Calculated properties

DFT (PBEsol) predicts that Rb2CuCl4 in Cmce (+2% biaxial strain in the (001) plane, other dimensions held) has a net magnetic moment μ of 0.14 μB per atom.
MACE-MPA-0 (machine-learned potential) predicts that vacancy-ordered double perovskite Cs2WCl6 has a formation energy of -1.56 eV atom⁻¹. Measurements on it find a formation enthalpy of -1446 kJ/mol, or -1.665 eV/atom (298 K, combustion calorimetry).
PET-OMat-S (machine-learned potential) gives RuNiGe2 in No. 26 (+2.4% equibiaxial strain in (001)) an elastic strain energy of 10.67 meV per atom and a mean in-plane normal stress in the tension-positive convention of 4.946 GPa.
MACE-MPA-0 (machine-learned potential) predicts that Ba3TaTi2O9 in No. 123 (-3% [110] uniaxial strain) has an elastic strain energy of 9.674 meV per atom and a uniaxial normal stress (compression negative) of -7.676 GPa.
DFT (PBEsol) gives a freestanding sheet of TaWS2Te2 an electronic density of states near the Fermi level (within about 0.2 eV) of 0.717 states/eV per atom.
B3LYP predicts that Bi8Te9 in No. 166 (-2% equibiaxial strain in (0001)) (remark: doubtful) has a computed min. direct gap of 0.396 eV.
DFT (PBE) gives TaNbC2 in R-3m a resistivity–mean free path product in the basal plane of 7.517 10⁻¹⁶ Ω m² and a ρλ figure of merit for c-axis transport of 8.967 10⁻¹⁶ Ω m².
r2SCAN meta-GGA gives ordered AlSb0.75As0.25 in No. 215 a direction-averaged hole mass m_h (harmonic mean) of 0.206 m0.